## SrRu2B2 (I4/mmm), (001) surface
r²SCAN results
E_ads of H2O (r2SCAN): -1.02 eV
E_ads of NH3 (r2SCAN): -0.77 eV
H2O adsorption energy minus NH3 adsorption energy with the r2SCAN meta-GGA functional: -0.25 eV

## CaCu5-type LaCu5 (P6/mmm), (10-10) surface
r²SCAN results
E_ads of H2O (r2SCAN): -0.89 eV
E_ads of NH3 (r2SCAN): -0.81 eV
H2O adsorption energy minus NH3 adsorption energy with the r2SCAN meta-GGA functional: -0.082 eV

## Rh1 Sn1(1 0 0) (P213)
r²SCAN results
E_ads of H2O (r2SCAN): -0.37 eV
E_ads of NH3 (r2SCAN): -0.73 eV
H2O adsorption energy minus NH3 adsorption energy with the r2SCAN meta-GGA functional: 0.363 eV

## Al4 Mn1 Ni15(1 1 5) (P4/mmm)
r²SCAN results
E_ads of H2O (r2SCAN): -0.52 eV
E_ads of NH3 (r2SCAN): -0.77 eV
H2O adsorption energy minus NH3 adsorption energy with the r2SCAN meta-GGA functional: 0.255 eV

## B2 NiGa (Pm-3m), (110) surface
r²SCAN results
E_ads of H2O (r2SCAN): -0.22 eV
E_ads of NH3 (r2SCAN): -0.47 eV
H2O adsorption energy minus NH3 adsorption energy with the r2SCAN meta-GGA functional: 0.25 eV

## Ba1 Cu3 O4(0 0 1) (Cmmm)
r²SCAN results
E_ads of H2O (r2SCAN): -0.83 eV
E_ads of NH3 (r2SCAN): -0.63 eV
H2O adsorption energy minus NH3 adsorption energy with the r2SCAN meta-GGA functional: -0.202 eV

## quadruple perovskite CaCu3Ru4O12(1 0 0)
r²SCAN results
E_ads of H2O (r2SCAN): -0.99 eV
E_ads of NH3 (r2SCAN): -1.53 eV
H2O adsorption energy minus NH3 adsorption energy with the r2SCAN meta-GGA functional: 0.534 eV

## C16 Zr2Ni(2 1 1) (I4/mcm)
r²SCAN results
E_ads of H2O (r2SCAN): -1.02 eV
E_ads of NH3 (r2SCAN): -1.23 eV
H2O adsorption energy minus NH3 adsorption energy with the r2SCAN meta-GGA functional: 0.212 eV

## ε-Fe2N-type W2C(11-21)
r²SCAN results
E_ads of H2O (r2SCAN): -1.04 eV
E_ads of NH3 (r2SCAN): -1.46 eV
H2O adsorption energy minus NH3 adsorption energy with the r2SCAN meta-GGA functional: 0.417 eV

## La3Ag5Zn6 (Immm), (123) surface
r²SCAN results
E_ads of H2O (r2SCAN): -0.86 eV
E_ads of NH3 (r2SCAN): -0.94 eV
H2O adsorption energy minus NH3 adsorption energy with the r2SCAN meta-GGA functional: 0.082 eV

## CaCuGe2 (Cmcm), (131) surface
r²SCAN results
E_ads of H2O (r2SCAN): -0.81 eV
E_ads of NH3 (r2SCAN): -0.90 eV
H2O adsorption energy minus NH3 adsorption energy with the r2SCAN meta-GGA functional: 0.091 eV

## Ir2 Th1 Y1(0 0 1) (Amm2)
r²SCAN results
E_ads of H2O (r2SCAN): -0.93 eV
E_ads of NH3 (r2SCAN): -0.93 eV
H2O adsorption energy minus NH3 adsorption energy with the r2SCAN meta-GGA functional: -0.006 eV

## Co2 K1 Se3(0 0 1) (P21/m)
r²SCAN results
E_ads of H2O (r2SCAN): -0.49 eV
E_ads of NH3 (r2SCAN): -0.58 eV
H2O adsorption energy minus NH3 adsorption energy with the r2SCAN meta-GGA functional: 0.091 eV

## Al4 Mo2 Sc1(1 1 0) (I4/mmm)
r²SCAN results
E_ads of H2O (r2SCAN): -0.90 eV
E_ads of NH3 (r2SCAN): -1.14 eV
H2O adsorption energy minus NH3 adsorption energy with the r2SCAN meta-GGA functional: 0.241 eV

## W2AlB2 (P4/mbm)
r²SCAN results
E_ads of H2O (r2SCAN): -0.82 eV
H2O adsorption energy minus NH3 adsorption energy with the r2SCAN meta-GGA functional: 0.343 eV

## Cu3 Mn1 Te4(1 1 1) (P-43m)
r²SCAN results
E_ads of H2O (r2SCAN): -0.72 eV